First-principles data

Task: estimate the HSE06 result for the (Ta_{Hf} + N_{i}) complex in monoclinic hafnium(IV) oxide (charge +1, spin 1/2, about C1 symmetry, nucleus: O with 4 Hf at 2.13 to 2.29 Å, 2.79 Å from the atom with the most spin) (remark: this charge is never the stable one).
Answer: ¹⁷O A-tensor eigenvalue of smallest magnitude -3.16 MHz, intermediate-magnitude principal value of the ¹⁷O hyperfine tensor -3.22 MHz, ¹⁷O principal hyperfine coupling constant (largest in magnitude) -9.47 MHz and A_iso^core(¹⁷O) 1.45 MHz